First-principles data

When BeAl2SiO6 [I41/amd] (temperature: 300) is calculated with DFT-r2SCAN, the phonon thermal conductivity along the c axis at 300 K from r2SCAN Boltzmann transport calculations is 25.43 W/m·K.
We ran DFT-r2SCAN on CuAuInAlTe4 [I-4] (temperature: 300) and found that its phonon thermal conductivity along the c axis at 300 K from r2SCAN Boltzmann transport calculations is 0.51 W/m·K.
When Sr2PrY2As4Br [R-3m] (temperature: 300) is calculated with r²SCAN+rVV10, the phonon thermal conductivity along the c axis at 300 K from r2SCAN Boltzmann transport calculations is 2.51 W/m·K.
We ran DFT-r2SCAN on PdPtS2 [I4122] (temperature: 300) and found that its phonon thermal conductivity along the c axis at 300 K from r2SCAN Boltzmann transport calculations is 37.18 W/m·K and its increase in κL from natural abundance to isotopically pure at 300 K in r2SCAN is 6.1 %.